Task: estimate the PBE0-D3(BJ)//ωB97X-D3(BJ) result for the gas-phase dissociation Ni(MeCp)H → NiH + MeCp (remark: not checked against measurements).
Answer: 0 K bond dissociation energy 2.74 eV

Task: estimate the ωB97M-V//ωB97X-D3(BJ) result for the AlCl + Br channel of gas-phase AlClBr dissociation (remark: not checked against measurements).
Answer: 0 K bond dissociation energy 2.10 eV

Q: What does B2GP-PLYP-D3(BJ)//ωB97X-D3(BJ) give for the gas-phase dissociation LaCl2Br → LaClBr + Cl (remark: not checked against measurements)?
A: The 0 K bond dissociation energy is 5.23 eV.

Task: estimate the ωB97M-V//ωB97X-D3(BJ) result for the BO + Br channel of gas-phase BOBr dissociation (remark: not checked against measurements).
Answer: 0 K bond dissociation energy 4.42 eV

Q: What does B2GP-PLYP-D3(BJ)//ωB97X-D3(BJ) give for the GeF3 + H channel of gas-phase GeHF3 dissociation (remark: not checked against measurements)?
A: The 0 K bond dissociation energy is 3.58 eV.

Task: estimate the r2SCAN-D4//ωB97X-D3(BJ) result for the gas-phase dissociation W(CO)2(N2) → W(CO)2 + N2 (remark: not checked against measurements).
Answer: 0 K bond dissociation energy 1.64 eV

Q: What does CCSD(T)//ωB97X-D3(BJ) give for the Re(OH) + O channel of gas-phase ReO(OH) dissociation (remark: not checked against measurements; some of this molecule's thresholds have a large triples correction)?
A: The 0 K bond dissociation energy is 6.68 eV.

Q: What does r2SCAN-D4//ωB97X-D3(BJ) give for the gas-phase dissociation Sn(CH2tBu)Cl3 → Sn(CH2tBu)Cl2 + Cl (remark: not checked against measurements)?
A: The 0 K bond dissociation energy is 3.66 eV.